DFT results

| compound | symmetry | case | method | remark | result |
|---|---|---|---|---|---|
| MoRu2Al | - | (110) film, about 8 Å thick, with Cu for the outermost Ru | PBEsol | - | average distance from each atom to its closest neighbor 2.481 Å; thickness t measured between outermost atomic centres 6.558 Å; shortest interatomic distance between a substituted site and the remainder of the film 2.430 Å |
| La3Rh2PtSn3(10-10) surface | P-62m | 12.9 Å slab | r2SCAN | - | electronic density of states near the Fermi level (within about 0.2 eV) 0.522 states/eV per atom |
| CaTcF6 | Fm-3m | - | PBEsol | - | Poisson's ratio (Hill) 0.331 |
| CdZn3S4 | R3m | neutral vacancy on the Zn sublattice (site 1 of 3), 32-atom supercell | r2SCAN | - | mean radial shift ⟨Δr⟩ of the defect's first neighbours (negative if inward) -0.030 Å; maximum host-atom displacement Δr_max 0.202 Å |
| Cs4Re6Se13 | C2/c | W on the Re site (site 2 of 3), site fraction 1/12 | PBEsol | - | energy of substitution 0.12 eV |
| NbCu2Zn3(110) surface | P4/mmm | 8.0 Å slab | PBEsol | - | surface energy per unit area 1.73 J m-2 |
| In2Ga2SSe3 | P3m1 | neutral S interstitial, 48-atom cell | rVV10 | - | computed largest Eg near the Fermi energy 0.291 eV; computed energy gap between occupied and unoccupied states 0.291 eV |
| GeC3 | P-4m2 | - | LDA | - | V/N 8.3 Å³ per atom |
| double perovskite MgLa2PtO6 | - | - | EV93 | doubtful | conduction-band effective mass 1.80 m0 |
| SrPb3V2O8 | Amm2 | - | PBEsol | - | V/N 13.2 Å³ per atom |
| Ni4AuGa3 | P4/mmm | neutral vacancy on the Ni sublattice, 32-atom cell, chemical potentials of the pure elements | HSE06 | doubtful: it includes the strain energy of another functional's geometry | ΔEf 0.51 eV |
| MgTi2Pt2 | P4/mbm | - | PBEsol | - | bulk modulus B 158 GPa |
| Ti5Ni3(110) surface | P4/mmm | 6.3 Å slab | LDA | - | work function φ 3.88 eV |
| Sr2CaZn9 | C2/m | neutral vacancy on the Zn sublattice (site 1 of 3), 36-atom cell, chemical potentials of the pure elements | AM05 | doubtful: it includes the strain energy of another functional's geometry | ΔEf 1.77 eV |
| CoPt(001) surface | P4/nmm | 7.2 Å slab | PBEsol | - | surface energy per unit area 1.98 J m-2 |
| Co2AuSi4 | R-3m | Li substituting for Au, 1 in 4 | vdW-DF-C09 | doubtful: it includes the strain energy of another functional's geometry | energy of substitution 0.30 eV |
| Mg4GaSn5 | P4/mmm | - | PBEsol | without LO-TO splitting | highest Γ-point phonon frequency 201 1/cm |
| La2AuAl7 | P4mm | neutral Au vacancy, 40-atom cell | AM05 | - | electronic density of states near the Fermi level (within about 0.4 eV) 0.391 states/eV per atom |
| Cu2SnBr6 | R-3 | sheet, 2 layers | HSE06+D3 | - | E_vac − E_VBM 6.76 eV |
| BaSr4Ca4 | I4/mmm | K substituting for Sr, 1 in 12 | PBEsol | - | electronic density of states near the Fermi level (within about 0.4 eV) 1.358 states/eV per atom |
| Ba2Al3 | P-1 | Hg on the Al site (site 1 of 2), site fraction 1/18 | r2SCAN+SOC | doubtful: it includes the strain energy of another functional's geometry | energy of substitution -0.58 eV |
| YFBr2 | Immm | ultrathin sheet, number of layers: 2 | HSE06+D3 | - | conduction band minimum below the vacuum level 3.32 eV |
| Hf5Te4 | I4/m | - | r2SCAN+rVV10 | - | electronic density of states near the Fermi level (within about 0.2 eV) 0.546 states/eV per atom |
| Ba2CaCu2ZnO6 | P4/mmm | - | PBEsol+DMFT | - | long-time d-shell moment in the paramagnet (maximum over sites) 0.292 μ_B; largest instantaneous d-electron local moment 0.811 μ_B; quasiparticle mass enhancement 2.463 |